We ran DD-PBE0 on HSE06 geometries on Cu replacing B in cubic boron nitride [F4̄3m] (charge -1, spin 1/2, about Cs symmetry) and found that its total boron spin population is 0.01 electrons, its total copper spin population is 0.60 electrons and its total nitrogen spin population is 0.39 electrons.
When a gallium–boron defect pair (Ga_Si–B_C) in 4H-SiC (4H host, Si-sublattice h site and C-sublattice k site, -1 charge state, spin-1/2, near-Cs symmetry) is calculated with r2SCAN on HSE06 geometries, the total boron spin population is 0.41 electrons, the total carbon spin population is 0.36 electrons, the total gallium spin population is 0.14 electrons and the total silicon spin population is 0.08 electrons.